Simulation summary

Q: What does r2SCAN+rVV10 give for Pb2Sn2S3Te in #38?
A: The hole mass (harmonic mean over directions) is 0.115 m_e.

Q: What does TASK give for Ca3Se2Te in #164?
A: The hole mass (harmonic mean over directions) is 0.506 m_e.

Q: What does vdW-DF-cx give for ScAgSSe in #160?
A: The hole mass (harmonic mean over directions) is 0.385 m_e.

Task: estimate the r2SCAN+D3(BJ) result for Nb2S5 in #15.
Answer: hole mass (harmonic mean over directions) 0.402 m_e

Q: What does AM05 give for HfTiSi2C4 in #156?
A: The hole mass (harmonic mean over directions) is 1.840 m_e.

Task: estimate the r²SCAN result for MgBeGe2As2P2 in #5.
Answer: hole mass (harmonic mean over directions) 0.259 m_e, shear modulus (Hill average) 43.39 GPa, Young's modulus (Hill average) 108.7 GPa, highest zone-centre vibration of the computed cell 498.2 cm⁻¹, energy of mixing from MgBeGe2P4 and MgBeGe2As4 in the I-4 structure 4.776 meV/atom and Poisson's ratio (Hill average) 0.252

Task: estimate the r2SCAN+D3(BJ) result for TaNb2Te6H3 in #8 (remark: doubtful).
Answer: hole mass (harmonic mean over directions) 0.451 m_e

Q: What does PBEsol+D3(BJ) give for Li3BrICl in #9 (remark: doubtful)?
A: The hole mass (harmonic mean over directions) is 1.745 m_e.